Relaxed structures from a DFT study of O on N's site at the threading edge (a-type) dislocation in AlN (P63mc)

They can include metastable forms and reference structures, such as a clean host or a free molecule. Learned potentials proposed many of the starting structures, and made any amorphous part.

The defect in the dipole's cell (Al340N339O, charge -1), relaxed in r2SCAN:
680
Lattice="26.4386 0 -0.0002 1.6211 26.9622 -0.0001 0 0 9.9566" pbc="T T T"
Al 20.089 21.851 0.048
N 8.975 9.06 1.823
N 22.167 16.227 1.836
O 20.769 18.809 1.766
N 23.441 19.065 1.839
N 22.201 0.148 1.905
N 18.928 0.172 1.901
N 25.525 0.289 1.901
N 15.605 0.353 1.899
N 2.409 0.461 1.899
N 5.719 0.622 1.9
N 12.287 0.556 1.9
N 9 0.673 1.901
N 20.579 2.813 1.897
N 23.815 2.837 1.899
N 17.336 2.884 1.899
N 0.66 2.962 1.899
N 3.978 3.134 1.9
N 14.036 3.06 1.9
N 7.336 3.326 1.903
N 10.684 3.289 1.902
N 19.016 5.506 1.895
N 22.192 5.48 1.894
N 25.381 5.536 1.896
N 15.814 5.617 1.899
N 2.174 5.673 1.901
N 12.536 5.832 1.907
N 5.476 5.894 1.909
N 8.986 6.251 1.934
N 20.658 8.182 1.885
N 23.721 8.193 1.885
N 17.613 8.264 1.885
N 26.772 8.298 1.885
N 14.621 8.439 1.883
N 3.329 8.491 1.882
N 11.742 8.719 1.861
N 6.197 8.78 1.857
N 19.201 10.936 1.876
N 22.184 10.885 1.874
N 25.166 10.961 1.875
N 16.257 11.108 1.879
N 1.671 11.151 1.878
N 4.576 11.395 1.873
N 13.358 11.351 1.875
N 7.478 11.627 1.859
N 10.472 11.609 1.861
N 20.701 13.593 1.862
N 23.654 13.613 1.863
N 17.779 13.769 1.873
N 26.57 13.816 1.873
N 3.044 14.047 1.875
N 14.881 14.016 1.878
N 5.977 14.244 1.872
N 11.961 14.227 1.873
N 8.972 14.306 1.871
N 19.274 16.393 1.864
N 25.044 16.463 1.86
N 1.514 16.708 1.871
N 16.4 16.689 1.877
N 4.464 16.89 1.875
N 13.463 16.879 1.877
N 7.462 16.983 1.877
N 10.476 16.98 1.877
N 18.018 19.342 1.866
N 26.334 19.359 1.863
N 2.879 19.529 1.876
N 15.046 19.53 1.878
N 5.913 19.639 1.881
N 12.028 19.642 1.882
N 8.974 19.679 1.882
N 20.029 21.899 1.908
N 24.329 21.904 1.913
N 16.873 22.101 1.901
N 27.518 22.102 1.89
N 4.246 22.242 1.89
N 7.406 22.325 1.89
N 10.56 22.333 1.89
N 13.712 22.259 1.891
N 22.182 24.383 1.911
N 18.775 24.619 1.9
N 25.596 24.579 1.899
N 2.48 24.766 1.897
N 15.468 24.812 1.897
N 5.75 24.912 1.895
N 8.988 24.984 1.895
N 12.214 24.95 1.896
Al 22.163 17.951 2.438
Al 19.292 18.158 2.442
Al 18.44 21.124 2.435
Al 20.408 23.616 2.439
Al 18.95 1.981 2.475
Al 22.198 1.956 2.477
Al 15.655 2.148 2.476
Al 25.481 2.076 2.479
Al 2.351 2.246 2.48
Al 5.683 2.421 2.479
Al 12.328 2.358 2.477
Al 9.003 2.485 2.478
Al 20.599 4.61 2.479
Al 23.796 4.634 2.48
Al 0.587 4.749 2.482
Al 17.394 4.682 2.479
Al 14.138 4.85 2.482
Al 3.864 4.917 2.484
Al 7.236 5.118 2.499
Al 10.799 5.073 2.506
Al 19.109 7.302 2.482
Al 22.192 7.275 2.481
Al 25.279 7.331 2.482
Al 16.052 7.41 2.484
Al 1.905 7.462 2.486
Al 13.055 7.599 2.487
Al 4.896 7.654 2.487
Al 10.214 7.908 2.49
Al 7.703 7.954 2.497
Al 20.68 9.972 2.479
Al 23.697 9.984 2.479
Al 17.68 10.058 2.481
Al 26.694 10.094 2.48
Al 14.728 10.238 2.48
Al 3.205 10.289 2.48
Al 6.103 10.549 2.477
Al 11.828 10.499 2.476
Al 8.969 10.758 2.475
Al 19.199 12.717 2.475
Al 22.185 12.664 2.472
Al 25.164 12.748 2.474
Al 16.261 12.902 2.477
Al 1.653 12.95 2.476
Al 13.357 13.143 2.477
Al 4.566 13.182 2.477
Al 7.486 13.376 2.48
Al 10.447 13.361 2.48
Al 20.69 15.353 2.466
Al 23.667 15.381 2.465
Al 17.761 15.552 2.472
Al 26.566 15.613 2.469
Al 3.036 15.842 2.474
Al 14.874 15.814 2.475
Al 5.982 16.019 2.479
Al 11.944 16.003 2.479
Al 8.966 16.076 2.48
Al 24.976 18.25 2.453
Al 1.433 18.507 2.466
Al 16.469 18.492 2.467
Al 4.418 18.676 2.475
Al 13.506 18.666 2.476
Al 7.449 18.765 2.478
Al 10.489 18.762 2.478
Al 23.085 20.713 2.535
Al 26.008 21.128 2.472
Al 2.697 21.308 2.473
Al 15.251 21.313 2.469
Al 5.842 21.423 2.475
Al 12.114 21.427 2.474
Al 8.98 21.464 2.476
Al 23.974 23.658 2.471
Al 17.077 23.889 2.46
Al 27.307 23.87 2.474
Al 4.145 24.023 2.474
Al 13.809 24.049 2.471
Al 7.38 24.113 2.475
Al 10.59 24.123 2.474
Al 22.182 26.224 2.469
Al 18.853 26.404 2.467
Al 25.518 26.361 2.476
Al 2.404 26.544 2.478
Al 15.53 26.606 2.472
Al 5.712 26.7 2.476
Al 12.242 26.749 2.474
Al 8.987 26.781 2.475
N 10.248 7.826 4.345
N 7.675 7.856 4.347
N 8.967 10.727 4.332
N 20.676 15.338 4.345
N 23.676 15.355 4.344
N 22.167 17.92 4.284
N 19.328 18.184 4.311
N 24.976 18.226 4.336
N 18.945 2.009 4.389
N 22.2 1.986 4.389
N 25.483 2.108 4.388
N 15.65 2.176 4.389
N 2.353 2.277 4.389
N 5.688 2.449 4.393
N 12.322 2.385 4.393
N 9.003 2.508 4.393
N 20.599 4.625 4.384
N 17.395 4.698 4.385
N 23.797 4.652 4.384
N 0.584 4.769 4.385
N 3.859 4.939 4.39
N 14.14 4.87 4.389
N 7.247 5.146 4.397
N 10.776 5.111 4.396
N 19.113 7.301 4.374
N 22.192 7.277 4.374
N 25.275 7.331 4.374
N 16.064 7.402 4.373
N 1.89 7.454 4.372
N 4.863 7.627 4.366
N 13.084 7.576 4.367
N 17.674 10.044 4.369
N 20.676 9.963 4.367
N 23.698 9.975 4.367
N 26.7 10.078 4.368
N 14.722 10.218 4.369
N 3.211 10.267 4.367
N 6.107 10.518 4.356
N 11.823 10.472 4.359
N 22.182 12.65 4.358
N 19.186 12.702 4.361
N 25.176 12.726 4.359
N 1.669 12.926 4.365
N 16.247 12.884 4.366
N 13.342 13.119 4.365
N 4.581 13.157 4.363
N 10.439 13.339 4.355
N 7.494 13.355 4.354
N 17.753 15.546 4.359
N 26.58 15.586 4.356
N 3.053 15.818 4.363
N 14.861 15.791 4.366
N 5.993 16.002 4.363
N 11.935 15.985 4.365
N 8.967 16.063 4.363
N 1.44 18.484 4.358
N 16.473 18.469 4.363
N 4.424 18.665 4.369
N 13.507 18.653 4.37
N 7.453 18.759 4.371
N 10.491 18.755 4.371
N 22.756 20.732 4.354
N 18.444 21.098 4.383
N 25.938 21.113 4.375
N 2.681 21.311 4.378
N 15.266 21.308 4.382
N 5.84 21.429 4.379
N 12.121 21.429 4.38
N 8.984 21.469 4.379
N 20.42 23.704 4.38
N 23.932 23.692 4.392
N 17.077 23.908 4.384
N 27.296 23.893 4.387
N 4.145 24.044 4.385
N 7.383 24.13 4.384
N 10.593 24.137 4.383
N 13.811 24.063 4.384
N 22.18 26.27 4.394
N 18.848 26.441 4.388
N 25.516 26.397 4.391
N 2.406 26.576 4.389
N 15.525 26.633 4.388
N 5.716 26.728 4.389
N 8.989 26.803 4.388
N 12.241 26.77 4.388
Al 12.546 5.838 4.944
Al 5.456 5.901 4.942
Al 8.974 6.306 4.865
Al 8.971 9.001 4.945
Al 18.932 0.197 4.964
Al 22.209 0.172 4.963
Al 25.519 0.309 4.969
Al 15.607 0.377 4.964
Al 2.402 0.484 4.967
Al 5.716 0.641 4.965
Al 12.287 0.576 4.963
Al 8.999 0.689 4.963
Al 20.581 2.828 4.965
Al 17.338 2.903 4.963
Al 23.818 2.856 4.965
Al 0.657 2.983 4.965
Al 14.038 3.082 4.962
Al 3.973 3.156 4.963
Al 7.334 3.347 4.957
Al 10.683 3.314 4.956
Al 19.021 5.514 4.964
Al 22.194 5.489 4.965
Al 25.377 5.547 4.963
Al 15.824 5.625 4.96
Al 2.161 5.684 4.96
Al 20.66 8.18 4.967
Al 23.721 8.192 4.966
Al 17.617 8.257 4.968
Al 26.768 8.294 4.967
Al 14.627 8.424 4.968
Al 3.321 8.478 4.967
Al 6.2 8.742 4.959
Al 11.738 8.686 4.959
Al 19.196 10.926 4.968
Al 22.186 10.878 4.967
Al 25.173 10.952 4.967
Al 1.679 11.137 4.966
Al 16.249 11.092 4.968
Al 13.345 11.328 4.966
Al 4.586 11.374 4.965
Al 7.485 11.599 4.964
Al 10.457 11.58 4.964
Al 20.698 13.583 4.967
Al 23.664 13.603 4.964
Al 17.77 13.757 4.966
Al 26.582 13.804 4.963
Al 3.056 14.029 4.965
Al 14.864 13.994 4.966
Al 5.986 14.227 4.966
Al 11.945 14.206 4.967
Al 8.968 14.291 4.966
Al 22.18 16.214 4.961
Al 19.281 16.389 4.957
Al 25.054 16.46 4.961
Al 1.518 16.694 4.963
Al 16.388 16.667 4.965
Al 4.467 16.877 4.967
Al 13.454 16.862 4.969
Al 7.461 16.974 4.968
Al 10.47 16.969 4.969
Al 20.853 18.877 4.989
Al 23.458 19.076 5.007
Al 18.021 19.322 4.971
Al 26.312 19.34 4.965
Al 2.86 19.519 4.968
Al 15.056 19.515 4.97
Al 5.905 19.636 4.969
Al 12.03 19.635 4.97
Al 8.971 19.676 4.969
Al 24.182 21.877 5.041
Al 20.012 21.997 4.951
Al 16.898 22.116 4.962
Al 27.455 22.095 4.972
Al 4.222 22.247 4.968
Al 7.399 22.332 4.968
Al 10.562 22.339 4.967
Al 13.724 22.265 4.967
Al 22.208 24.432 4.967
Al 18.782 24.648 4.959
Al 25.57 24.586 4.986
Al 2.461 24.779 4.97
Al 15.475 24.83 4.963
Al 5.742 24.927 4.967
Al 8.986 24.997 4.966
Al 12.216 24.964 4.965
N 11.742 8.719 6.839
N 6.197 8.779 6.836
N 8.975 9.059 6.802
N 7.478 11.627 6.838
N 10.472 11.609 6.839
N 20.7 13.603 6.843
N 23.653 13.618 6.841
N 26.571 13.817 6.85
N 5.977 14.244 6.85
N 8.973 14.306 6.849
N 22.164 16.24 6.821
N 19.283 16.428 6.833
N 25.05 16.468 6.838
N 20.8 19.014 6.783
N 23.456 19.089 6.835
N 17.998 19.339 6.849
N 26.347 19.352 6.839
N 20.168 21.849 6.796
N 18.929 0.168 6.882
N 22.202 0.154 6.881
N 15.611 0.342 6.878
N 25.527 0.296 6.881
N 2.408 0.461 6.877
N 5.719 0.621 6.878
N 12.289 0.553 6.877
N 9.001 0.672 6.879
N 20.577 2.813 6.876
N 23.815 2.84 6.878
N 17.336 2.882 6.877
N 0.661 2.964 6.878
N 3.978 3.134 6.879
N 14.038 3.057 6.879
N 7.336 3.326 6.882
N 10.685 3.288 6.88
N 19.015 5.507 6.873
N 22.192 5.481 6.872
N 25.381 5.537 6.874
N 15.814 5.617 6.878
N 2.175 5.674 6.879
N 12.537 5.831 6.885
N 5.476 5.894 6.887
N 8.987 6.25 6.912
N 20.658 8.183 6.863
N 23.72 8.194 6.863
N 17.614 8.266 6.864
N 26.772 8.299 6.864
N 14.622 8.439 6.861
N 3.329 8.492 6.86
N 19.201 10.94 6.855
N 22.183 10.888 6.853
N 25.166 10.963 6.854
N 16.259 11.111 6.857
N 1.671 11.151 6.856
N 4.577 11.395 6.851
N 13.359 11.351 6.853
N 17.783 13.78 6.851
N 3.045 14.046 6.853
N 14.881 14.016 6.856
N 11.962 14.227 6.851
N 1.519 16.707 6.85
N 16.397 16.688 6.854
N 4.466 16.889 6.853
N 13.464 16.879 6.856
N 7.463 16.983 6.855
N 10.477 16.98 6.856
N 2.881 19.526 6.854
N 15.044 19.53 6.856
N 5.914 19.638 6.859
N 12.027 19.642 6.859
N 8.974 19.679 6.86
N 24.355 21.934 6.859
N 16.902 22.102 6.857
N 27.51 22.094 6.857
N 4.243 22.24 6.864
N 7.406 22.325 6.867
N 10.562 22.333 6.867
N 13.72 22.259 6.866
N 22.18 24.39 6.892
N 18.793 24.583 6.873
N 25.601 24.6 6.894
N 2.478 24.765 6.874
N 15.473 24.807 6.872
N 5.75 24.911 6.873
N 12.216 24.949 6.873
N 8.988 24.983 6.873
Al 23.67 15.391 7.445
Al 24.964 18.282 7.449
Al 25.939 21.127 7.428
Al 2.686 21.308 7.445
Al 15.258 21.312 7.449
Al 27.301 23.859 7.449
Al 18.949 1.978 7.456
Al 22.197 1.958 7.456
Al 15.658 2.142 7.455
Al 25.482 2.08 7.459
Al 2.351 2.246 7.458
Al 5.683 2.421 7.457
Al 12.329 2.356 7.456
Al 9.004 2.484 7.456
Al 20.598 4.61 7.458
Al 23.796 4.635 7.458
Al 17.394 4.681 7.458
Al 0.587 4.751 7.46
Al 14.14 4.848 7.461
Al 3.864 4.917 7.462
Al 7.236 5.118 7.477
Al 10.799 5.072 7.484
Al 19.109 7.302 7.46
Al 22.192 7.276 7.459
Al 25.279 7.332 7.461
Al 16.052 7.41 7.463
Al 1.905 7.463 7.464
Al 13.056 7.599 7.465
Al 4.896 7.654 7.466
Al 10.214 7.907 7.469
Al 7.703 7.954 7.476
Al 20.68 9.974 7.457
Al 23.696 9.986 7.457
Al 17.681 10.06 7.459
Al 26.694 10.095 7.458
Al 14.729 10.239 7.458
Al 3.205 10.289 7.458
Al 6.103 10.549 7.456
Al 11.828 10.499 7.455
Al 8.969 10.758 7.454
Al 19.2 12.723 7.455
Al 22.185 12.67 7.452
Al 25.164 12.751 7.453
Al 16.265 12.907 7.455
Al 1.653 12.951 7.454
Al 13.358 13.142 7.456
Al 4.566 13.181 7.455
Al 7.486 13.376 7.458
Al 10.448 13.361 7.458
Al 20.689 15.369 7.45
Al 17.771 15.568 7.451
Al 26.565 15.618 7.45
Al 3.038 15.842 7.454
Al 14.875 15.812 7.456
Al 5.983 16.018 7.457
Al 11.944 16.002 7.458
Al 8.967 16.076 7.458
Al 22.204 17.977 7.455
Al 19.318 18.196 7.465
Al 1.433 18.507 7.452
Al 16.46 18.485 7.456
Al 4.419 18.675 7.454
Al 13.504 18.666 7.456
Al 7.449 18.765 7.456
Al 10.489 18.762 7.456
Al 21.475 20.609 7.491
Al 18.411 21.099 7.459
Al 5.84 21.423 7.451
Al 12.117 21.427 7.452
Al 8.981 21.464 7.453
Al 20.441 23.645 7.457
Al 23.979 23.597 7.471
Al 17.074 23.885 7.451
Al 4.143 24.021 7.45
Al 13.809 24.048 7.451
Al 7.38 24.113 7.452
Al 10.591 24.123 7.452
Al 22.191 26.225 7.456
Al 18.859 26.389 7.453
Al 25.519 26.368 7.462
Al 2.403 26.543 7.455
Al 15.531 26.603 7.452
Al 5.711 26.7 7.454
Al 12.242 26.748 7.452
Al 8.987 26.78 7.453
N 4.864 7.627 9.344
N 13.085 7.575 9.345
N 10.248 7.826 9.324
N 7.675 7.856 9.325
N 17.675 10.045 9.347
N 20.677 9.963 9.346
N 23.698 9.974 9.345
N 26.7 10.078 9.346
N 14.722 10.217 9.347
N 3.211 10.266 9.346
N 6.107 10.518 9.334
N 11.823 10.471 9.337
N 8.968 10.727 9.31
N 19.19 12.706 9.34
N 22.183 12.651 9.336
N 25.175 12.726 9.338
N 1.671 12.922 9.343
N 16.248 12.882 9.344
N 13.343 13.119 9.344
N 4.582 13.156 9.342
N 10.439 13.339 9.334
N 7.494 13.354 9.333
N 20.688 15.355 9.326
N 23.676 15.358 9.322
N 17.755 15.539 9.336
N 26.588 15.575 9.337
N 3.057 15.816 9.343
N 14.862 15.789 9.346
N 5.995 16.001 9.342
N 11.936 15.985 9.343
N 8.968 16.062 9.342
N 22.21 17.98 9.313
N 19.309 18.16 9.333
N 25.024 18.201 9.322
N 1.464 18.482 9.343
N 16.455 18.464 9.345
N 4.436 18.663 9.347
N 13.5 18.653 9.348
N 7.457 18.758 9.349
N 10.49 18.754 9.349
N 21.229 20.652 9.277
N 26.099 21.133 9.333
N 18.946 2 9.368
N 22.199 1.979 9.369
N 25.482 2.105 9.368
N 15.652 2.171 9.366
N 2.354 2.279 9.367
N 12.321 2.385 9.37
N 5.688 2.45 9.371
N 9.003 2.509 9.371
N 20.599 4.622 9.362
N 23.796 4.65 9.362
N 17.396 4.695 9.363
N 0.583 4.769 9.363
N 3.859 4.94 9.368
N 14.141 4.869 9.367
N 7.247 5.147 9.376
N 10.776 5.111 9.373
N 19.113 7.3 9.353
N 22.192 7.276 9.353
N 25.275 7.33 9.352
N 16.065 7.402 9.351
N 1.89 7.453 9.35
N 18.337 21.118 9.354
N 2.73 21.315 9.355
N 15.238 21.315 9.357
N 5.855 21.429 9.356
N 12.114 21.43 9.357
N 8.986 21.469 9.356
N 23.942 23.609 9.395
N 20.405 23.67 9.369
N 17.061 23.913 9.366
N 27.318 23.903 9.367
N 4.154 24.048 9.363
N 7.386 24.132 9.362
N 10.592 24.139 9.361
N 13.805 24.066 9.363
N 22.187 26.246 9.377
N 18.848 26.424 9.365
N 25.513 26.385 9.376
N 2.41 26.583 9.367
N 15.522 26.635 9.366
N 5.718 26.731 9.367
N 8.99 26.804 9.366
N 12.239 26.772 9.366
Al 8.974 6.306 9.843
Al 18.932 0.181 9.939
Al 22.207 0.161 9.944
Al 25.518 0.304 9.945
Al 15.61 0.369 9.941
Al 2.405 0.487 9.945
Al 5.717 0.643 9.943
Al 12.287 0.577 9.941
Al 8.999 0.691 9.941
Al 20.581 2.823 9.943
Al 17.339 2.899 9.941
Al 23.816 2.853 9.943
Al 0.656 2.982 9.943
Al 14.039 3.08 9.939
Al 3.973 3.157 9.942
Al 7.334 3.348 9.935
Al 10.683 3.315 9.934
Al 19.022 5.512 9.942
Al 22.193 5.488 9.943
Al 25.377 5.546 9.942
Al 15.825 5.623 9.938
Al 2.161 5.683 9.938
Al 12.547 5.837 9.922
Al 5.456 5.901 9.92
Al 20.66 8.18 9.945
Al 23.72 8.192 9.945
Al 17.618 8.258 9.946
Al 26.768 8.293 9.945
Al 14.628 8.423 9.946
Al 3.321 8.477 9.946
Al 6.2 8.742 9.937
Al 11.739 8.685 9.937
Al 8.972 9.001 9.924
Al 19.198 10.928 9.946
Al 22.186 10.88 9.944
Al 25.173 10.952 9.944
Al 1.68 11.134 9.944
Al 16.249 11.091 9.945
Al 13.346 11.327 9.944
Al 4.586 11.373 9.944
Al 7.486 11.599 9.943
Al 10.457 11.58 9.942
Al 20.703 13.595 9.941
Al 23.663 13.609 9.94
Al 17.77 13.757 9.943
Al 26.584 13.8 9.94
Al 3.056 14.028 9.942
Al 14.865 13.993 9.944
Al 5.986 14.226 9.945
Al 11.946 14.206 9.945
Al 8.969 14.291 9.944
Al 22.192 16.261 9.927
Al 19.283 16.396 9.939
Al 25.059 16.459 9.928
Al 1.52 16.694 9.937
Al 16.392 16.666 9.941
Al 4.469 16.877 9.945
Al 13.455 16.862 9.946
Al 7.462 16.974 9.946
Al 10.471 16.969 9.947
Al 20.843 19.016 9.915
Al 18.01 19.337 9.93
Al 23.529 19.254 9.851
Al 26.33 19.352 9.921
Al 2.876 19.523 9.943
Al 15.048 19.521 9.945
Al 5.912 19.636 9.947
Al 12.027 19.637 9.948
Al 8.972 19.677 9.947
Al 24.306 21.694 9.882
Al 27.531 22.112 9.939
Al 4.247 22.252 9.946
Al 7.405 22.334 9.946
Al 10.56 22.341 9.946
Al 13.713 22.268 9.946
Al 22.198 24.381 9.939
Al 18.795 24.612 9.945
Al 25.571 24.56 9.941
Al 2.472 24.79 9.945
Al 15.471 24.833 9.943
Al 5.747 24.931 9.945
Al 8.987 24.999 9.944
Al 12.214 24.966 9.943
Al 16.875 22.117 9.952
